Computed values

Task: estimate the r²SCAN on r²SCAN+rVV10 geometries result for a surface Zn atom (bonded to 2 F and 2 O, and to O of the adsorbate; 1.0 Å below the adsorbate-free surface's top heavy atom) beside reacted hexafluoroacetylacetone (enol) (split into C5HF6O2 (on Zn) and H (on O)) on fluorinated wurtzite ZnO(10-10), with 11.9 F per nm² (coverage 0.75 per nm²) (remark: the surface is metastable, as it has a lower form; other products may be lower).
Answer: Zn Bader charge (ground state) 1.43 e and Bader charge of Zn with the core hole (hole charge included) 2.02 e